DFT results

Ga$_{2}$In$_{5}$P$_{7}$ (Imm2, No. 44) by PET-OMat-S (machine-learned potential) → bulk modulus 62 GPa
Nb$_{4}$CN$_{3}$ (Pmm2, No. 25) by PBEsol+DMFT → largest lasting moment of a d shell in the paramagnet 0.105 μB, largest instantaneous moment of a d shell 1.605 μB, mass enhancement of the quasiparticles 1.085
Ba2IrZnO6 (Fm-3m) by DFT (r2SCAN) (remark: not the ground state) → lattice constant a 8.096 Å, density 7.864 g/cm³, mean distance to the nearest neighbour 2.142 Å, shortest distance from O to its first shell of neighbours 1.941 Å, longest distance from O to its first shell of neighbours 2.107 Å
ordered Cd$_{0.75}$Hg$_{0.25}$O (Pm$\bar{3}$m, No. 221) by DFT (PBEsol) → calculated band gap 0.0 eV